With PBEsol, we obtain for Pb incorporated on the Ga sublattice (Pb_Ga) in trigonal GaIn2P2Sb (space group P3m1) (1 of 4 replaced) (remark: doubtful) a substitution energy of 1.08 eV.
With PBEsol, we obtain for Bi incorporated on the Sn sublattice (Bi_Sn) in tetragonal SnSi3 (space group P-4m2) (1 of 8 replaced) a substitution energy of 1.04 eV.
With PBEsol, we obtain for C incorporated on the N sublattice (C_N) (site 3 of 6) in trigonal AlGaN2 (space group P3m1) (1 of 24 replaced) a substitution energy of 4.92 eV.
Calculations on Sn incorporated on the Al sublattice (Sn_Al) (site 2 of 5) in trigonal Al10TiNb (space group P312) (1 of 30 replaced) with MACE-MPA-0 (machine-learned potential) yield a substitution energy of 0.85 eV.
Calculations on Ni incorporated on the Co sublattice (Ni_Co) in fluorite-type cobalt disilicide (space group Fm-3m) (1 of 8 replaced) with PBE (remark: doubtful: it includes the strain energy of another functional's geometry) yield a substitution energy of -0.19 eV.
With PBE, we obtain for Ag incorporated on the Si sublattice (Ag_Si) in cubic hafnium orthosilicate (space group F-43m) (1 of 4 replaced) a substitution energy of 11.98 eV.
With PET-OMat-S+D3(BJ) (machine-learned potential), we obtain for P incorporated on the Se sublattice (P_Se) (6-fold site) in triclinic Sb4Se3Te3 (space group P-1) (1 of 9 replaced) a substitution energy of 1.09 eV.
Calculations on Al incorporated on the Ge sublattice (Al_Ge) (next to 3 Ge and 1 Si) in trigonal Ge3Si2C (space group P3m1) (1 of 12 replaced) with PBE (remark: doubtful: it includes the strain energy of another functional's geometry) yield a substitution energy of 0.24 eV.
Calculations on Au substituting for Mn in rock-salt MnO (space group Fm-3m) (1 in 16) with PBE (remark: not the ground state; doubtful) yield a substitution energy of 2.09 eV.
With PBE, we obtain for Al incorporated on the Si sublattice (Al_Si) in orthorhombic tungsten disilicide (space group Immm) (-0.5% biaxial strain in the (100) plane, 1/18 doping) (remark: doubtful: it includes the strain energy of another functional's geometry) a substitution energy of 0.13 eV.
Calculations on B incorporated on the C sublattice (B_C) in trigonal TiHf2CN2 (space group P3m1) (1 of 4 replaced) with MACE-MPA-0 (machine-learned potential) yield a substitution energy of 1.05 eV.
Calculations on Mo incorporated on the Re sublattice (Mo_Re) in orthorhombic ReTa (space group Cmmm) (1 of 16 replaced) with PBE yield a substitution energy of -0.07 eV.
With PBEsol, we obtain for B incorporated on the C sublattice (B_C) (site 5 of 5) in trigonal TaSi4C5 (space group P3m1) (1 of 20 replaced) a substitution energy of 0.88 eV.
Calculations on Zn substituting for Ga in Li2GaAlO4 (space group C2/m) (1 in 4) with PET-OMat-S (machine-learned potential) yield a substitution energy of 2.72 eV.
With PET-MAD-S 1.6 (machine-learned potential), we obtain for I substituting for Se (next to 2 Cd and 2 Hg) in Cd3HgS2Se2 (space group Pmm2) (1 in 8) a substitution energy of 0.09 eV.
With PBE, we obtain for Bi substituting for Sn in Si2GeSn (space group P-4m2) (under +0.75% of biaxial strain in the (001) plane, 1 in 8) (remark: doubtful) a substitution energy of 1.04 eV.
Calculations on Bi substituting for Sn (next to 6 Au) in AuCuSn2 (space group P-6m2) (1 in 16) with PET-MAD-S 1.6 (machine-learned potential) yield a substitution energy of 0.34 eV.
Calculations on As incorporated on the Si sublattice (As_Si) (site 1 of 2) in rhombohedral LaSr3Si8 (space group R32) (1 of 16 replaced) with PET-MAD-S 1.6 (machine-learned potential) yield a substitution energy of -0.27 eV.
Calculations on Zr incorporated on the Nb sublattice (Zr_Nb) in tetragonal NbSiAs (space group P4/nmm) (1 of 8 replaced) with PET-OMat-S (machine-learned potential) yield a substitution energy of -0.41 eV.
Calculations on Ag incorporated on the Ba sublattice (Ag_Ba) in tetragonal ZrNbBa2O6 (space group P4/mmm) (1 of 8 replaced) with PBEsol yield a substitution energy of 4.95 eV.
With SevenNet-0 (machine-learned potential), we obtain for Li incorporated on the Mg sublattice (Li_Mg) in trigonal Mg2SrAs2 (space group P-3m1) ((0001) biaxial strain ε∥ = -3% (ordered-cell indexing), 1 of 12 sublattice sites) a substitution energy of 0.30 eV.
With PBEsol, we obtain for substitutional B (B_C) in rhombohedral carbon (space group R-3m) (+0.5% biaxial strain in the (111) plane, 1/32 doping) a substitution energy of 1.12 eV.
Calculations on Zn incorporated on the In sublattice (Zn_In) in a sheet of GaInSe2 (1 of 8 replaced) with MACE-MPA-0 (machine-learned potential) yield a substitution energy of 0.09 eV.
With PET-OMat-S (machine-learned potential), we obtain for Br incorporated on the Te sublattice (Br_Te) (site 2 of 3) in trigonal Ga4Te3Se (space group P3m1) (1 of 12 replaced) (remark: doubtful: it includes the strain energy of another functional's geometry) a substitution energy of -0.08 eV.